| formula | case | functional | remark | isotropic ¹⁷O hyperfine coupling [MHz] | principal ¹⁷O hyperfine value (smallest in size) [MHz] | principal ¹⁷O hyperfine value (middle in size) [MHz] | principal ¹⁷O hyperfine value (largest in size) [MHz] |
|---|---|---|---|---|---|---|---|
| underdense amorphous InGaZnO4 of density 4.75 g/cm³ | O atom (neighbours Zn at 2.10 Å (which has 4 O), In at 2.15 Å (5 O), In at 2.16 Å (3 O), In at 2.36 Å (6 O); 2.87 Å from the defect) at an O vacancy (charge +1; the missing O was bonded to 2 In and 1 Zn; nearest metals In at 2.0 Å, In at 2.5 Å, Zn at 2.7 Å, Ga at 3.3 Å and In at 3.6 Å) | HSE06 on r2SCAN geometries | not checked against measurements; a learned potential made the glass; this form is never the stable one in HSE06 | -53.9 | -39.7 | -40.2 | -81.8 |